Calculated properties

r²SCAN gives Ti6Ru7Sb3 [P3m1, #156] a heat of formation of -0.7 eV per atom. r²SCAN gives ScO(CO2)(OH) [C2/m, #12] a magnetic moment of 0.0 μ_B/atom. r²SCAN gives BaZr(BO3)2 [R-3, #148] a thermal pressure coefficient at 300 K (r2SCAN) of 1.15 MPa/K and a r2SCAN magnitude of the isochore slope ∂p/∂T at T = 300 K of 1.15 MPa/K. GGA-PBEsol predicts that Zr2Nb3Al [R-3m, #166] has a volume of 19 Å^3/atom.